Computed values

amorphous SiO2 with 4.1 OH per 100 Å² of surface, phenol adsorbed, slab cell with a surface area of 1.45 nm² by r²SCAN+rVV10 (remark: one patch of a glass that a learned potential made; the reference surface relaxed to a lower form; the slab has a lower form) → change in the cell's dipole moment on adsorption (positive if its positive end points outward) -0.27 e Å, zero-point correction to the adsorption energy 0.07 eV, harmonic entropy of adsorption (250 °C, 1 bar) -191 J/(mol K)
gas-phase dissociative electron attachment e⁻ + Ir(MeCp)(C2H4)2 → Ir(MeCp)(C2H4)⁻ + C2H4 by ωB97M-V//ωB97X-D3(BJ) (remark: not checked against measurements) → thermochemical threshold energy at 0 K 1.24 eV
thermal ALD of RuAl on Al-terminated RuAl(100) from RuCp2, then Al(CH3)3, then H2, doses: 10 Pa for 2 s then 100 Pa for 10 s then 100 Pa for 10 s, with 5 s purges by a mean-field microkinetic model on RPBE//rev-vdW-DF2 (worse than guessing on published processes) (remark: this model missed its lab check; the model has no sink for the precursor's carbon, so any that stays limits growth; no growth of RuAl; that may be false, as this functional puts deposition too far uphill; not yet steady) → net Al growth per cycle (300 °C) 0.054 atoms/nm², net Ru growth per cycle (300 °C) 0.00 atoms/nm²
dissociative attachment process e + IrS2 → S⁻ + IrS in the gas phase by r²SCAN-D4//ωB97X-D3(BJ) (remark: not checked against measurements) → thermochemical threshold energy at 0 K 2.30 eV
CCCHCCC(a) → CHCCC(a) + C2(a) on the molybdenum (321) surface by optB88-vdW//rev-vdW-DF2 (remark: the same calculation in rev-vdW-DF2 missed its lab check) → activation barrier from the adsorbed reactant 0.84 eV
Ne + S system (two neutral atoms in free space), pair energy minus the sum of the isolated-atom energies, lowest state found by scalar-relativistic CCSD(T) (remark: not checked against measurements) → interaction energy (0.35 Å apart) 1056.1 eV, interaction energy (0.4 Å apart) 768.4 eV, interaction energy (0.45 Å apart) 581.9 eV, interaction energy (0.5 Å apart) 453.8 eV, interaction energy (0.6 Å apart) 264.4 eV, interaction energy (0.7 Å apart) 150.0 eV
clean Cu(111) surface, tricarbonyl(trimethylenemethane)ruthenium adsorbed on a full inhibitor layer of hexanethiol (bound by HexSH → C6H13S* + ½ H2; 6.1 per nm²), less one molecule per cell,, slab cell with a surface area of 1.48 nm² by transition-state theory on optB88-vdW//r²SCAN+rVV10 (remark: not checked against measurements; with estimated vibrations) → log10 of the rate constant of molecular desorption in s⁻¹ (150 °C) 9.9, log10 of the rate constant of molecular desorption in s⁻¹ (250 °C) 11.4, log10 of the rate constant of molecular desorption in s⁻¹ (350 °C) 12.4
polar orthorhombic (Pca21) Hf0.5Zr0.5O2 with In on 12.5% of the cation sites and Nb on 12.5% of the cation sites, stress-free, one quasi-random Hf12Zr12In4Nb4O64 cell by r²SCAN+rVV10 → volume per cation site 33.42 Å³, mean polar displacement of the anions from their fluorite sites 0.283 Å
a free-standing (100) film of 6 cation layers cut from non-polar orthorhombic (Pbcn) ZrO2, indexed on a 5.0 × 5.6 × 5.2 Å cell, at +1.5% biaxial strain, bare by one-shot HSE06 on r²SCAN+rVV10 orbitals and geometries (remark: not checked against measurements; the Pbcn crystal isn't quite a minimum; the k-mesh can miss a band edge) → ionisation energy (mean of both faces) 8.33 eV, electron affinity (mean of both faces) 2.59 eV, calculated band gap (counting any surface states) 5.74 eV
overall reaction RhH(CO)4(g) + (9/2)O3(g) → Rh(s) + 4CO2(g) + (9/2)O2(g) + (1/2)H2O(g) by r²SCAN+rVV10//rev-vdW-DF2 (remark: this method missed its lab check, putting depositions too far uphill) → electronic reaction energy -19.83 eV, reaction free energy with each gas at 1 bar (200 °C) -21.54 eV, reaction free energy with each gas at 1 bar (300 °C) -21.94 eV, reaction free energy with each gas at 1 bar (400 °C) -22.33 eV
the aqueous cleavage of the Si-N bond of SiF3-NHSiH3 (a cluster model of silicon nitride) by H3PO4, 3 further explicit waters, etchant at 1 mol/L, an alternative to the lowest path found, associative path by PBE0-D3(BJ)/SMD//B3LYP-D4 (remark: this method missed its lab check; rough, as a constrained structure stands in for a saddle; ωB97M-V's Si-N barriers are far below those from measured etch rates) → Gibbs energy barrier at 25 °C (largest rise from the reactants or any minimum reached first) 42.2 kJ/mol
the gas-phase dissociative ionization e⁻ + SbOCl3 → SbCl3 + O⁺ + 2 e⁻ by ωB97M-V//ωB97X-D3(BJ) (remark: not checked against measurements) → thermochemical threshold energy at 0 K 15.96 eV
clean W(110) surface, bis(ethylcyclopentadienyl)ruthenium adsorbed on a full inhibitor layer of butylphosphonic acid (bound by BuPO3H2 → PC4H10O3* + ½ H2; 5.4 per nm²), less one molecule per cell,, slab cell with a surface area of 1.48 nm² by transition-state theory on r²SCAN+rVV10 (remark: not checked against measurements; the reference layer relaxed to a lower form; with estimated vibrations) → log10 of the rate constant of molecular desorption in s⁻¹ (150 °C) 12.7
corundum (Al2O3), complex formed by a vacant aluminum site and aluminum-site yttrium, most stable configuration on the diffusion path by PBEsol (remark: a rival form or path lies close; not checked against measurements) → lowest principal value of the elastic dipole (positive if it expands the crystal) (charge -3, Fermi level at the valence band top) 3.1 eV, middle principal value of the elastic dipole (positive if it expands the crystal) (charge -3, Fermi level at the valence band top) 38.2 eV, highest principal value of the elastic dipole (positive if it expands the crystal) (charge -3, Fermi level at the valence band top) 38.2 eV
GaN(0001), with OH on three in four of the top Ga atoms and H2O on the rest, after adsorbing 3.8 HF per nm², 1.05 nm² cell by r²SCAN+rVV10 (remark: a rebuilt layer, which a real surface needn't reach; the polar slab has an unscreened field; the starting surface has a lower form) → mean Bader charge (added F bonded to 1 Ga) -0.77 e, mean F-Ga bond length (added F bonded to 1 Ga) 1.821 Å
amorphous HfO2 with 6.7 OH per 100 Å² of surface, reaction Hf(NEtMe)4 → HfC12H32N4(H)* (in which the surface's O-H bond parts, with what it took from the surface in brackets; Hf(NEtMe)4 = tetrakis(ethylmethylamido)hafnium) at a full inhibitor layer of acetylacetone (enol) (bound by Hacac + OH* → C5H7O2* + H2O; 3.3 per nm²), less one molecule per cell,, slab cell with a surface area of 1.19 nm² by HSE06-D3(BJ)//r²SCAN+rVV10 (remark: not checked against measurements; a product has no bond to the surface, and might desorb; one patch of a glass that a learned potential made) → reaction energy (from the separated reactants to the adsorbed products) 0.11 eV